{"formula": "FeCo8", "sg": "I4/mmm", "xc": "r²SCAN", "largest atomic moment [μB]": 2.95, "magnetisation [T]": 2.07, "size of the spin polarisation at Fermi level [%]": 60, "lead of parallel spins over the best other order [meV per magnetic atom]": 175}
{"formula": "NiIrO4", "sg": "Cmmm", "xc": "r²SCAN", "largest atomic moment [μB]": 1.47, "magnetisation [T]": 0.00, "size of the spin polarisation at Fermi level [%]": 0.00, "lead of parallel spins over the best other order [meV per magnetic atom]": -16}
{"formula": "CeNiSi2", "sg": "Cmcm", "xc": "r2SCAN+rVV10", "largest atomic moment [μB]": 0.65, "magnetisation [T]": 0.00, "size of the spin polarisation at Fermi level [%]": 0.00, "lead of parallel spins over the best other order [meV per magnetic atom]": -11}
{"formula": "V3W2O12", "sg": "Pbcn", "xc": "r²SCAN", "largest atomic moment [μB]": 0.52, "magnetisation [T]": 0.13, "lead of parallel spins over the best other order [meV per magnetic atom]": 7}